DFT results

With HSE06 on r2SCAN+rVV10 geometries, we obtain for few-layer WS$_2$ with 4 layers stacked as AbA–CaC–AbA–BcB (sites lettered from the bottom, anions in capitals) (remark: not checked against measurements) a mean on-site electrostatic potential of layer 2 with respect to that of layer 1 (layers labeled from the bottom) of 53.9 mV, a mean on-site electrostatic potential of layer 3 with respect to that of layer 2 (layers labeled from the bottom) of -48.9 mV and a mean on-site electrostatic potential of layer 4 with respect to that of layer 3 (layers labeled from the bottom) of -54.2 mV. Calculations on a 5-layer stack of WSe2 in AbA BcB CaC AbA BaB stacking (sites lettered from the bottom, anions in capitals) with rev-vdW-DF2 (remark: not checked against measurements) yield a mean on-site electrostatic potential of layer 2 with respect to that of layer 1 (layers labeled from the bottom) of -42.6 mV, a mean on-site electrostatic potential of layer 3 with respect to that of layer 2 (layers labeled from the bottom) of -53.3 mV, a mean on-site electrostatic potential of layer 4 with respect to that of layer 3 (layers labeled from the bottom) of -52.7 mV and a mean on-site electrostatic potential of layer 5 with respect to that of layer 4 (layers labeled from the bottom) of -10.8 mV. Calculations on the AbA BcB CaC AbA BcB CaC AbA polytype of 7-layer MoS$_2$ (sites lettered from the bottom, anions in capitals) with HSE06 on r2SCAN+rVV10 geometries (remark: not checked against measurements) yield a mean on-site electrostatic potential of layer 2 with respect to that of layer 1 (layers labeled from the bottom) of -43.0 mV, a mean on-site electrostatic potential of layer 3 with respect to that of layer 2 (layers labeled from the bottom) of -51.4 mV, a mean on-site electrostatic potential of layer 4 with respect to that of layer 3 (layers labeled from the bottom) of -52.0 mV, a mean on-site electrostatic potential of layer 5 with respect to that of layer 4 (layers labeled from the bottom) of -52.2 mV, a mean on-site electrostatic potential of layer 6 with respect to that of layer 5 (layers labeled from the bottom) of -52.1 mV and a mean on-site electrostatic potential of layer 7 with respect to that of layer 6 (layers labeled from the bottom) of -56.8 mV. Calculations on a 3-layer stack of BN in Ab Bc Ca stacking (sites lettered from the bottom, anions in capitals) with rev-vdW-DF2 with spin-orbit coupling (remark: not checked against measurements) yield a mean on-site electrostatic potential of layer 2 with respect to that of layer 1 (layers labeled from the bottom) of 161.0 mV and a mean on-site electrostatic potential of layer 3 with respect to that of layer 2 (layers labeled from the bottom) of 109.3 mV.